DFT results

crystal  symmetry  system  theory  D(E) averaged from about 0.4 eV below to about 0.4 eV above EF [states/eV per atom]
AgPtCu  No. 156  point defect Au_Pt, 25% Au  revPBE  0.417